With DFT (r2SCAN), we obtain for a (11-20)-oriented surface of Sn2Pb2MgS5 (R3m) (4.0 Å slab) an ionization potential of 5.07 eV. With DFT (PBEsol), we obtain for the (001) surface of scheelite-type CsTcO4 (I41/a) (10.4 Å film) an ionization potential of 7.42 eV. With mBEEF, we obtain for a sheet of ZrSHCl (R3m) (2-layer stack) (remark: doubtful) an ionization potential of 7.28 eV. With DFT (PBEsol), we obtain for a (001)-oriented surface of Ruddlesden-Popper Cd2Rb3Cl7 (13.1 Å slab) an ionization potential of 5.98 eV. With BEEF-vdW, we obtain for a (100)-oriented surface of ZnLiRbO2 (C2/m) (14.3 Å slab) an ionization potential of 3.26 eV. With DFT (r2SCAN), we obtain for a (001)-oriented surface of rock salt AgCl (Fm-3m) (13.6 Å slab) an ionization potential of 5.63 eV. In the lab, AgCl (Fm-3m) shows an ionisation energy of 6 eV (photoemission threshold). With hybrid DFT (HSE06), we obtain for a (001)-oriented surface of perovskite ScYO3 (5.4 Å slab) an ionization potential of 6.71 eV. With hybrid DFT (HSE06), we obtain for a (010)-oriented surface of Cu2RbFrTe2 (Cm) (6.5 Å slab) an ionization potential of 4.39 eV. With r2SCAN+rVV10, we obtain for a sheet of ordered Hf0.75Zr0.25S0.5Se1.5 an ionization potential of 6.04 eV. Calculations on a (100)-oriented surface of MnCaF6 (C2/m) (11.7 Å slab) with r2SCAN+rVV10 yield an ionization potential of 8.88 eV. Calculations on the (100) surface of Pb2SeTe (Pmmn) (17.7 Å film) with hybrid DFT (HSE06) yield an ionization potential of 4.86 eV. Calculations on a (11-20)-oriented surface of ordered In0.5Ga1.5NSb (R3m) (7.6 Å slab) with DFT (r2SCAN) yield an ionization potential of 4.75 eV. With rev-vdW-DF2, we obtain for a Ti dopant on a Hf site in a sheet of HfS2 (doped with 6.25% titanium) an ionization potential of 6.67 eV. With mTASK, we obtain for a (010)-oriented surface of ZrSr2O4 (Pbam) (10.2 Å slab) an ionization potential of 3.97 eV. With HISS, we obtain for a (010) film of Ag2RbCl3 (film thickness ~8 Å, plane indexed on the ordered lattice, Na replacing the outermost Ag atoms) an ionization potential of 6.91 eV. With hybrid DFT (HSE06), we obtain for a (100)-oriented surface of SnPbO3 (C2/m) (6.3 Å slab) an ionization potential of 7.61 eV. With hybrid DFT (HSE06), we obtain for the (010) surface of CdHg2SeTe2 (Cmc21) (11.7 Å film) an ionization potential of 5.59 eV. With DFT (r2SCAN), we obtain for the (001) surface of Ca2BN2F (Pnma) (5.0 Å film) an ionization potential of 3.58 eV. Calculations on a (11-20) film of RuRbF6 (roughly 8 Å in thickness, outermost F sites occupied by Br) with HISS yield an ionization potential of 8.30 eV. With DFT (r2SCAN), we obtain for a (010)-oriented surface of Zn2Fr2Te3 (C2/m) (11.2 Å slab) (remark: doubtful: the cell's symmetry or starting geometry may have kept it from a lower structure) an ionization potential of 4.15 eV. With DFT (PBEsol), we obtain for the (10-11) surface of SrO (P63/mmc) (9.0 Å film) an ionization potential of 4.47 eV. Calculations on a (11-20)-oriented surface of NaCsPH (P3m1) (20.3 Å slab) with DFT (r2SCAN) yield an ionization potential of 2.96 eV. Calculations on a (11-20)-oriented surface of ordered Hg0.5Zn0.5S0.75Te0.25 (P3m1) (4.0 Å slab) with DFT (LDA) yield an ionization potential of 5.84 eV. Calculations on a (110)-oriented surface of Sn4CdTe5 (I4) (7.0 Å slab) with HSE12s (remark: doubtful: this k-mesh is coarse for a metal) yield an ionization potential of 4.57 eV. Calculations on the (101) surface of Cu2CoBr4 (I-42m) (4.9 Å film) with DFT (r2SCAN) yield an ionization potential of 5.63 eV. With HSE12s, we obtain for a (010) film of Ba3In2Bi4 (about 7 Å thick (on the ordered crystal's own axes), with Al for the outermost In) an ionization potential of 3.27 eV. Calculations on a (010)-oriented surface of ordered Cd0.5Zn0.5Se0.5Te0.5 (Cc) (17.2 Å slab) with MS-PBEl yield an ionization potential of 5.38 eV. Calculations on the (11-20) surface of RbK4CuSb2 (R-3m) (11.8 Å film) with DFT (r2SCAN) yield an ionization potential of 2.54 eV. With rev-vdW-DF2, we obtain for a (11-20)-oriented surface of YLiPo2 (R-3m) (13.1 Å slab) an ionization potential of 4.91 eV. Calculations on a (11-20)-oriented surface of YSeF (P63/mmc) (7.9 Å slab) with DFT (r2SCAN) yield an ionization potential of 5.76 eV. Calculations on a (110)-oriented surface of K2RbP (Fm-3m) (16.8 Å slab) with MS1 yield an ionization potential of 2.36 eV. With r2SCAN+rVV10, we obtain for a (010)-oriented surface of RhFeS4 (P21/c) (11.0 Å slab) an ionization potential of 5.00 eV.